DFT results

According to r²SCAN with HSE06's shift, melt-quenched amorphous 72.4Al2O3-17.2HfO2-10.3BaO (mol%) (remark: a learned potential made the glass) has a calculated Tauc gap of 5.81 eV and a n (λ = 633 nm) of 1.727.
According to r²SCAN+rVV10, melt-quenched amorphous Ge35Sb15Se50 (remark: a learned potential made the glass) has a ρ of 4.965 g/cm^3, an E-modulus of 27.1 GPa, a mean coordination number of 2.89, an average bond length of 2.534 angstrom and an energy of formation of -0.117 eV per atom.
According to r²SCAN+rVV10, melt-quenched amorphous 75.8TiO2-11.2Bi2O3-6.8Ta2O5-6.2Al2O3 (mol%) (remark: a learned potential made the glass) has a ρ of 5.478 g/cm^3, an E-modulus of 95.1 GPa, an average number of nearest neighbors per cation of 5.56, an average bond length of 2.013 angstrom and an energy of formation of -2.95 eV per atom.
According to r²SCAN+D3, melt-quenched amorphous Ge19Se54.3Te26.7 (remark: a learned potential made the glass) has a ΔEf of -0.0678 eV per atom.
According to r²SCAN+rVV10, melt-quenched amorphous 68.4ZrO2-31.6Al2O3 (mol%) (remark: a learned potential made the glass) has a ρ of 4.575 g/cm^3, an E-modulus of 148 GPa, an average number of nearest neighbors per cation of 5.67, an average bond length of 2.009 angstrom and an energy of formation of -3.46 eV per atom.
At the DFT (r2SCAN) level, amorphous Zr52Nb22Cu16N10 (remark: a learned potential made the glass) shows a ρ of 7.120 g/cm^3, a mean coordination number of 11.8, an average bond length of 2.984 angstrom and an energy of formation of -0.254 eV per atom.
At the DFT (r2SCAN) level, melt-quenched amorphous Al0.75Mg0.25O0.933N0.295 (remark: a learned potential made the glass) shows a zero-frequency dielectric constant of 9.32.
According to r²SCAN+rVV10, amorphous La54Zr39Si7 oxide (remark: a learned potential made the glass) has a ρ of 5.695 g/cm^3, an E-modulus of 98.3 GPa, an average number of nearest neighbors per cation of 6.41, an average bond length of 2.310 angstrom and an energy of formation of -3.67 eV per atom.
At the r²SCAN+rVV10 level, amorphous Sb12Se57S31 (remark: a learned potential made the glass) shows a ρ of 3.967 g/cm^3, an E-modulus of 14.0 GPa, an average bond length of 2.381 angstrom and an energy of formation of 0.0384 eV per atom.
At the r²SCAN+rVV10 level, melt-quenched amorphous Zr0.58Sr0.34Si0.08O1.378N0.188 (remark: a learned potential made the glass) shows a ρ of 4.801 g/cm^3, an E-modulus of 90.7 GPa, an average number of nearest neighbors per cation of 6.02, an average bond length of 2.283 angstrom and an energy of formation of -3.23 eV per atom.
According to r²SCAN+rVV10, melt-quenched amorphous 51HfO2-49SiO2 (mol%) (remark: a learned potential made the glass) has a ρ of 5.646 g/cm^3, an E-modulus of 93.4 GPa, an average number of nearest neighbors per cation of 5.01, an average bond length of 1.904 angstrom and an energy of formation of -3.29 eV per atom.
At the r²SCAN with HSE06's shift level, melt-quenched amorphous 50.4In2O3-21.1SiO2-18SnO2-10.5WO3 (mol%) (remark: a learned potential made the glass) shows a calculated Tauc gap of 2.97 eV and a n (λ = 633 nm) of 2.009.
According to DFT (r2SCAN), melt-quenched amorphous 43.6SnO2-21.2In2O3-20.6ZrO2-14.5ZnO (mol%) (remark: a learned potential made the glass) has a zero-frequency dielectric constant of 15.7.
According to DFT (r2SCAN), amorphous Nb54La32Si14 oxide (remark: a learned potential made the glass) has a zero-frequency dielectric constant of 17.9.
At the DFT (r2SCAN) level, melt-quenched amorphous Sb39Se49Te12 (remark: a learned potential made the glass) shows a zero-frequency dielectric constant of 33.2.
At the DFT (r2SCAN) level, melt-quenched amorphous Si0.65B0.35O0.482N0.895 (remark: a learned potential made the glass) shows a zero-frequency dielectric constant of 6.09.
According to r²SCAN with HSE06's shift, amorphous Hf76Ti24 oxide (remark: a learned potential made the glass) has a calculated Tauc gap of 4.33 eV and a n (λ = 633 nm) of 2.163.
At the DFT (r2SCAN) level, melt-quenched amorphous Ge29Sb22Te49 (remark: a learned potential made the glass) shows a zero-frequency dielectric constant of 35.6.
According to r²SCAN+rVV10, melt-quenched amorphous 43Ta2O5-32.5Al2O3-24.6HfO2 (mol%) (remark: a learned potential made the glass) has a ρ of 6.749 g/cm^3, an E-modulus of 108 GPa, an average number of nearest neighbors per cation of 5.35, an average bond length of 1.938 angstrom and an energy of formation of -3.17 eV per atom.
According to r²SCAN+rVV10, melt-quenched amorphous Ge28Sb9Te63 (remark: a learned potential made the glass) has a ρ of 5.550 g/cm^3, an E-modulus of 23.5 GPa, a mean coordination number of 2.76, an average bond length of 2.729 angstrom and an energy of formation of 0.0398 eV per atom.
According to DFT (r2SCAN), melt-quenched amorphous 56HfO2-44ZrO2 (mol%) (remark: a learned potential made the glass) has a zero-frequency dielectric constant of 22.4.
According to r²SCAN+rVV10, melt-quenched amorphous 47.1Ta2O5-45.6TiO2-7.4HfO2 (mol%) (remark: a learned potential made the glass) has a ρ of 6.618 g/cm^3, an E-modulus of 93.5 GPa, an average number of nearest neighbors per cation of 5.58, an average bond length of 1.952 angstrom and an energy of formation of -3.13 eV per atom.
At the DFT (r2SCAN) level, melt-quenched amorphous 76.5HfO2-17.3La2O3-6.2Al2O3 (mol%) (remark: a learned potential made the glass) shows a zero-frequency dielectric constant of 20.7.
According to r²SCAN with HSE06's shift, melt-quenched amorphous Ag19Ge13Se44S24 (remark: a learned potential made the glass; this method failed a lab check: Tauc gap, between like materials) has a calculated Tauc gap of 1.19 eV.